DFT results

With HSE06, we obtain for the (101) facet of Hf4NbZn5 (P4/mmm) (thickness t = 13.0 Å) a computed band gap of 0.00 eV.

With MS1, we obtain for SnGe4Si (I-4m2) a computed band gap of 0.20 eV.